DFT results

compound	case	functional	remark	F binding energy, positive when bound, referenced to 2 separate F_i 4.8 Å into a-SiO2, E_F at mid-gap of a-HfO2 [eV]	F binding energy, positive when bound, referenced to 2 separate F_i 4.8 Å into a-SiO2, E_F at the CBM of a-HfO2 [eV]
oxygen vacancy with 2 incorporated fluorine atoms near the interface of amorphous HfO2 on amorphous SiO2	0.8 Å into the a-SiO2 from interface 1	DFT-HSE06	one site in one model; not checked against measurements	4.51	-1.04